With DFT-r2SCAN, we obtain for LiSiB (space group F-43m) a mass density of 2.45 g/cm3, a formation energy ΔEcp relative to the most competing phases of 37 meV per atom and a cohesive energy (E_coh) of 4.32 eV/atom.